Computed values

Q: What does r2SCAN meta-GGA give for Ta6MoCr [I4/mmm]?
A: The bulk modulus is 195 GPa.

Task: estimate the r2SCAN meta-GGA result for KCeON [R3m].
Answer: distance to the next valence band 0.13 eV

Q: What does r2SCAN+rVV10 shifted to the HSE06 gap give for TlOsCl5 [P-1]?
A: The refractive index at long wavelengths is 2.36, the electronic permittivity is 5.55, the refractive index at 589 nm is 2.70, the birefringence at long wavelengths is 0.185, the birefringence at 589 nm is 0.426 and the onset of direct absorption at 1 per μm is 1.65 eV.

Task: estimate the r2SCAN meta-GGA result for Dy₄O₄(BO₃)Cl [P2₁/c] (remark: 4f levels left out).
Answer: calculated least direct gap 5.36 eV

Task: estimate the r2SCAN+rVV10 result for WO(P₂O₇) [C2/m].
Answer: gap slope with pressure 22.2 meV/GPa, calculated gap slope with log volume -0.64 eV, calculated least direct gap slope with log volume -0.43 eV and hydrostatic bulk modulus 28.9 GPa

Task: estimate the r2SCAN meta-GGA result for Zr₃TaC₄ [Pm-3m].
Answer: interband ε2 (3 eV) 12 and interband ε2 (5 eV) 12

Task: estimate the r2SCAN meta-GGA result for LaMg2Ga [Cmcm].
Answer: states at the Fermi level per eV per atom of its element (La 5d) 0.65, states at the Fermi level per eV per atom of its element (La 4f) 0.047, states at the Fermi level per eV per atom of its element (Ga 4s) 0.010 and states at the Fermi level per eV per atom of its element (Ga 4p) 0.14

Q: What does r2SCAN meta-GGA give for HfZr₄C₅ [I4/mmm]?
A: The field gradient Vzz (Hf) is -3.35 ×10²¹ V/m², the field gradient's asymmetry (Hf) is 0.00, the quadrupole coupling size (Hf) is 273 MHz and the highest NQR line (Hf) is 58.5 MHz.

Q: What does r2SCAN+rVV10 give for Ba₄SiSb₄ [P4₂/nmc]?
A: The distance to the next valence band is 0.00 eV.

Task: estimate the r2SCAN meta-GGA result for Sc2Ir5B4 [Fmmm].
Answer: states at the Fermi level per eV per atom of its element (Sc 3d) 0.73, states at the Fermi level per eV per atom of its element (Ir 5d) 0.19 and states at the Fermi level per eV per atom of its element (B 2p) 0.11

Task: estimate the r2SCAN meta-GGA result for Fr2EuAgF6 [Fm-3m].
Answer: mean electron mass 13.00 electron masses

Q: What does r2SCAN meta-GGA give for CsNaLaF₅ [C2/c]?
A: The field gradient Vzz (Cs) is 10.4 ×10²¹ V/m², the field gradient's asymmetry (Cs) is 0.11, the quadrupole coupling size (Cs) is 0.864 MHz, the highest NQR line (Cs) is 0.185 MHz, the field gradient Vzz (Na) is 0.48 ×10²¹ V/m² and the field gradient's asymmetry (Na) is 1.